Calculated properties

formula & space group & method & high-frequency dielectric constant (HSE06) \\
\hline
BaAu₂O₄ & I4₁/a & HSE06, on the structure from r2SCAN & 5.28 \\
rhombohedral NdAl₃(BO₃)₄ & - & HSE06, on the structure from r2SCANh & 3.05 \\
SrSn₃S₄ & Pm & HSE06, on the structure from r2SCAN & 9.98 \\
LiCdBO₃ & P1̄ & HSE06, on the structure from r2SCANh & 2.98 \\
Cs₄BaF₆ & R3̄c & HSE06, on the structure from r2SCAN & 2.18 \\
Ag₂HgSiSe₄ & I4̄ & HSE06, on the structure from r2SCAN & 7.35 \\
O3-NaScO₂ & - & HSE06, on the structure from r2SCAN & 3.35 \\
KBaGdWO₆ & F4̄3m & HSE06, on the structure from r2SCAN & 4.12 \\